Simulation summary

Crystal	Space group	System	Theory	Remark	Result
gas-phase reaction AlCl2(NHtBu) → AlCl2(NH2) + Me2C=CH2	-	-	transition-state theory on r²SCAN-D4//PBE0-D3(BJ)	not checked against measurements	common logarithm of the unimolecular rate coefficient in the high-pressure limit (s⁻¹), 200 °C -16.2; common logarithm of the unimolecular rate coefficient in the high-pressure limit (s⁻¹), 300 °C -10.9; common logarithm of the unimolecular rate coefficient in the high-pressure limit (s⁻¹), 400 °C -7.1
PCl3 on hydroxylated anatase TiO2(001) with 4.7 terminal OH per nm²	-	molecular adsorbate, areal density 0.78 nm⁻²	rev-vdW-DF2//r²SCAN+rVV10	not checked against measurements; the real surface's reconstruction is left out	adsorption energy (negative if bound) -0.44 eV
beta-gallium sesquioxide	C2/m, #12	substitutional carbon impurity at the oxygen site (C_O), O site type: 3 × Ga at mean 1.87 Å, spin polarization 1 μB at q = +1 and 0 μB at q = 0	DD-r²SCAN	one charge is never the lowest (negative U); such values missed their lab check	E_em^vert (e⁻ capture, initial q = +1) 1.23 eV; E_opt (vertical), electron photoionization to the conduction band from charge 0 4.24 eV
dissociation of adsorbed CH3CHCH into adsorbed CH3CCH and H on Mo(110)	-	-	rev-vdW-DF2	not checked against measurements	ΔE of reaction with adsorbates at infinite separation -1.19 eV
the aqueous equilibrium [YF4(H2O)3]⁻ ⇌ [YF4(OH)(H2O)2]²⁻ + H⁺	-	-	ωB97M-V/C-PCM//B3LYP-D4 with no outer waters and a literature proton hydration energy	the same calculation in ωB97M-V/SMD missed its lab check	acid dissociation exponent at 25 °C 15.4
amorphous SiO2 film surface with an areal OH density of 4.1/nm²	-	reaction C5H13O3Si* + H* → C5H14O3Si at a full inhibitor layer of trimethoxy(propyl)silane (bound by Si(nPr)(OMe)3 + H* → SiC5H13O2* + CH4O; 2.8 per nm²), surface cell area 1.45 nm²	optB88-vdW//r²SCAN+rVV10	r2SCAN+rVV10 missed its lab check on layers' densities and losses; one patch of a glass that a learned potential made; the slab has a lower form	ΔE_r (products adsorbed on the surface) 2.55 eV; reaction energy with products at infinite separation 3.84 eV; byproduct desorption energy, E_des 1.29 eV
diamond cubic elemental silicon	-	boron in an interstitial position (B_i), charge 0, spin 1/2, about Cs symmetry, nucleus: Si with 1 B at 2.02 Å and 3 Si at 2.35 to 2.38 Å, 2.02 Å from the atom with the most spin	DD-PBE0 on HSE06 geometries	this charge is never the stable one	Voronoi spin population of the atom 0.014 electrons
an O vacancy near the interface of amorphous SiO2 on amorphous InGaZnO4 (model 2)	-	1.3 Å into the amorphous InGaZnO4 from interface 2, total charge +1, reaction: H in the O vacancy → the vacancy + H on a nearby anion	r²SCAN + harmonic transition-state theory	one path at one site in one model; the products have a lower arrangement; only H's modes are counted, with one too many at the saddle; no tunnelling; not checked against measurements	reverse H/D kinetic isotope effect at 125 °C 1.3; reverse H/D kinetic isotope effect at 400 °C 1.1
bare Cu(100) surface	-	ordered monolayer of the thiol C4H10S (R-SH → RS* + ½ H2, R = butyl), areal density 5.26 nm⁻², 2-molecule supercell	r²SCAN+rVV10 on rev-vdW-DF2 geometries	not checked against measurements	bare-substrate work function 4.66 eV
RuCl2(CO)3* + H* -> RuCl(CO)3* + HCl* step on the Ru/Si-terminated CsCl-type RuSi(110) slab	-	-	r²SCAN+rVV10//rev-vdW-DF2	the same calculation in rev-vdW-DF2 missed its lab check	activation barrier with respect to the separately adsorbed reactants 1.13 eV
sulfur at the coincidence-lattice interface of copper (111) with the nitrogen-terminated (111) face of TiN	-	solute replacing the most compressed Cu atom, one per 0.66 nm², 4:3 surface-cell coincidence, 30° rotation, strain on TiN -2.4% and -2.4%	DFT (r2SCAN)	not checked against measurements; an idealized interface, with no sites tried inside the TiN	energy of the segregated solute minus that of the solute on a substitutional site in bulk Cu -0.07 eV
MgO	Fm-3m	Ge on Mg's site, charge +2, no free-carrier scattering, 1e20 defects/cm³, 300 K, relaxation-time approximation	PBEsol (partly with r²SCAN force constants) + T-matrix and Boltzmann transport	the same calculation in r2SCAN missed its lab check on dopants that give free carriers; the defect's scattering is probably a little low	frequency up to which the spectral thermal conductivity integrates to 50% of κ_lat 5.9 THz; phonon mean free path Λ corresponding to a normalized cumulative thermal conductivity of 50% 28 nm
the aqueous cleavage of the Si-O bond of SiH2(OSiH3)-OSiH3 (a cluster model of hydrogen silsesquioxane) by water	-	3 further explicit waters, in pure water, associative path	ωB97M-V/SMD//B3LYP-D4	this method missed its lab check; in ωB97M-V/SMD it lies below a neighboring minimum, so is no barrier from that side	Gibbs free energy of TS3 (Si-O bond cleavage and H transfer) relative to the separated reactants at 25 °C 68.8 kJ mol⁻¹
gaseous WSCl3⁻	-	triplet, anion of: trichlorosulfidotungsten	ωB97X-D3(BJ)	-	maximum bond angle θ(Cl-W-S) 116 degrees
otherwise H-passivated Si(110) surface	-	reaction AsH3(g) → AsH2* + H* (dissociative adsorption) at two bonded surface atoms (bare Ge and bare Ge), 1.25 nm² supercell	transition-state theory on RPBE//r²SCAN+rVV10	r2SCAN+rVV10 missed its lab check on barriers	log10(rate/s⁻¹) per free site from the gas at 1 Torr, 400 °C -2.5; log10(rate/s⁻¹) per free site from the gas at 1 Torr, 600 °C -1.3; log10(rate/s⁻¹) per free site from the gas at 1 Torr, 800 °C -0.5; log10(rate/s⁻¹) per free site from the gas at 1 Torr, 1000 °C 0.1
bare Ru(0001)	-	reaction Ru(EtCp)(dmpd) → C14H19Ru* + H* (by C-H scission; Ru(EtCp)(dmpd) = (2,4-dimethylpentadienyl)(ethylcyclopentadienyl)ruthenium) at a full inhibitor layer of butanethiol (bound by BuSH → C4H9S* + ½ H2; 5.7 per nm²), less one molecule per cell,, 1.57 nm² cell	r²SCAN+rVV10	not checked against measurements	reaction energy with the products still adsorbed, referenced to the separated reactants 1.39 eV
lithium aluminide (LiAl)	Fd-3m, #227	vacancy-mediated Li self-diffusion jump, 2.75 Å hop along (-0.25, 0.25, 0.25) in fractional coordinates	RPBE	not checked against measurements	saddle-point energy relative to the initial state 0.10 eV
moly disilicide (MoSi2)	I4/mmm, #139	substitutional boron impurity at the silicon site (B_Si)	PBEsol + defect scattering theory	not checked against measurements; only the initial slope, as a whole at.% may add far less; may not be converged with the cell's size	direction-averaged residual resistivity per atomic percent in the dilute limit 11.7 μΩ cm per at.%
Pca2_1 HfO2:(Y,Sc) with 6.25% Y and 6.25% Sc on the cation sublattice and 3.12% charge-compensating V_O on the O sublattice	-	at zero stress, single quasirandom Hf28Y2Sc2O62 supercell without domain walls, tensor axes: 1 long axis, 3 along P (P = 0 in fluorite)	r²SCAN+rVV10	-	clamped-ion term e33^(0) 0.53 C m⁻²; e33^int -1.60 C m⁻²; C33 (clamped-ion) 439 GPa
gas-phase dissociative ionization e⁻ + V(OMe)4 → V(OMe)3 + OCH3⁺ (rearranged) + 2 e⁻	-	-	PBE0-D3(BJ)//ωB97X-D3(BJ)	not checked against measurements	thermochemical threshold at 0 K 10.72 eV
perovskite BaTiO3	-	(001) film at -2% biaxial strain, space group P4mm	DD-PBE0 on r²SCAN+rVV10 geometries	not checked against measurements	calculated E_gap 3.35 eV
C2H4 adsorbed on fluorinated monoclinic HfO2(001), with 7.6 bridging F per nm²	-	coverage 0.95 per nm², intact	ωB97M-V//r²SCAN+rVV10	not checked against measurements; one of several forms of this termination; the surface is metastable, as it has a lower form	adsorption energy (negative if bound) -0.68 eV
rhombohedral Sb2Te3	R-3m	interstitial As	r²SCAN+rVV10	-	distance between As and its nearest neighbor Te in the -1 charge state 2.56 Å
bare W(110)	-	bis(tert-butylimido)bis(dimethylamido)molybdenum adsorbed on a full inhibitor layer of acetic acid (bound by AcOH → C2H3O2* + ½ H2; 7.4 per nm²), 1.48 nm² cell	transition-state theory on r²SCAN+rVV10	not checked against measurements; with estimated vibrations	log10 of the molecular desorption rate constant in s⁻¹ at 150 °C 12.8
interstitial H near the interface of amorphous Al2O3 on amorphous InGa3Zn2O8	-	5.7 Å into the amorphous Al2O3 from interface 2, bonded to 1 O at charge +1, bonded to 2 Al at charge -1	hybrid DFT (HSE06)	one site in one model; this method missed its lab check	isotropic 1H hyperfine splitting constant of the atom bearing the most spin density, in the 0 charge state 1406.9 MHz
near-interface dangling-bond defect on a C atom bonded to three Si atoms, in SiO2 on the polar (0001)/(000-1) surfaces of 4H-SiC	-	0.8 Å into the 4H-SiC from interface 2, the C face, (000-1), of 4H-SiC against SiO2, total charge 0, reaction: C• + H2O → C-OH + H	r²SCAN+rVV10	one path at one site in one model; not checked against measurements	forward activation energy 2.32 eV; activation energy for the reverse reaction, E_a,r 0.70 eV; energy of reaction (final minus initial state) 1.62 eV
Sr-doped rutile TiO2 with 1 Sr replacing Ti and 1 O vacancy per 8 formula units	-	most stable configuration found, fully relaxed cell, monoclinic Cm, parent rutile axes with a ≤ b, monodomain, constant strain, T = 0 K	DFT (PBEsol)	the same calculation in r2SCAN+rVV10 missed its lab check; a very soft mode makes the permittivity uncertain along one axis; undoped rutile TiO2 comes out much too soft	lowest principal static dielectric constant 11.9; median eigenvalue of the static permittivity tensor ε_s 28.5; largest principal component of the total (electronic + ionic) static dielectric tensor 48.5
H-terminated Ge(110) (one H per surface Ge atom)	-	etch step (*Ge)(*GeH)2GeH + HF(g) → (*Ge)(*GeH)2GeF + H2(g) (HF replacing H), cell area 1.36 nm²	transition-state theory on HSE06-D3(BJ)//r²SCAN+rVV10	r2SCAN+rVV10 missed its lab check on barriers	log10(r/s⁻¹) for barrier crossing per vacant site from the gas at 1 Torr and 25 °C -20.1; log10(r/s⁻¹) for barrier crossing per vacant site from the gas at 1 Torr and 250 °C -10.0; log10(r/s⁻¹) for barrier crossing per vacant site from the gas at 1 Torr and 600 °C -4.5; log10 k (k in s⁻¹, reaction from the adsorbed state, 25 °C) -13.6
interstitial O2 in a-InGaZnO4 (cooling rate 270 K/ps)	-	adjacent to a void, where the charge 0 state is a triplet O2 molecule with no metal bound to either O, Fermi energy at the conduction band edge, relative to gaseous O2	HSE06 (relaxed in HSE06)	a learned potential made the glass; not checked against measurements, and a related check on crystals missed; without dispersion; one site in one model; includes a lasting rearrangement of the glass	defect formation energy, q = -1 -0.26 eV; defect formation energy, q = -2 -1.20 eV
N_O in amorphous In-Ga oxide (In:Ga = 1:5)	-	site: O, original coordination: 2 Ga (1.87, 1.89 Å) + 1 In (2.13 Å), Fermi level: CBM, reference states: ½N2 and ½O2	hybrid DFT (HSE06)	a learned potential made the glass; not checked against measurements, and a related check on crystals missed; one site in one model	defect formation energy, q = +1 5.56 eV; defect formation energy, q = -1 3.32 eV
TiSi2	Fddd	In on Si's site, with a the shortest axis and c the longest	RPBE + defect scattering theory	not checked against measurements	direction-averaged residual resistivity per atomic percent in the dilute limit 5.98 μΩ cm per at.%
ZrNiSb	Pnma	r2SCAN structure, axes b < a < c	r²SCAN + SOC + Boltzmann transport with a constant mean free path	the same calculation in r2SCAN missed its lab check	ordinary Hall coefficient for B ∥ a and ω_cτ ≪ 1 at 295 K (R_H < 0 for electrons) 5.47 ×10⁻¹⁰ m³/C; ordinary Hall effect (OHE) coefficient in a weak b-axis magnetic field at 295 K (negative for electrons) 3.48 ×10⁻¹⁰ m³/C; weak-field ordinary Hall constant at 295 K for a c-axis field (positive if hole-like) 1.83 ×10⁻¹⁰ m³/C; ordinary Hall coefficient R_0 in the weak-field limit at 295 K, averaged over directions (negative for electron-like carriers) 3.59 ×10⁻¹⁰ m³/C